interstitial O atom in the vicinity of the a-HfO2/a-In2O3 interface, 2.9 Å from interface 2 on the a-In2O3 side, q = +1: 1 Hf + 2 In neighbours, q = -2: 4 In neighbours | HSE (remark: one site in one model; one charge is only metastable; the glass itself may hold the carrier; the defect moves or rebonds away from this site; its depth differs with its charge; this method missed its lab check; includes rebonding) | optical (vertical) transition level ε_opt(-1→0) with respect to the valence band maximum of amorphous In2O3: 0.10 eV | E_relax after vertical transition (-1 → 0): 2.66 eV | 1D configuration coordinate offset ΔQ, charge states 0/-1: 21.8 amu^½ Å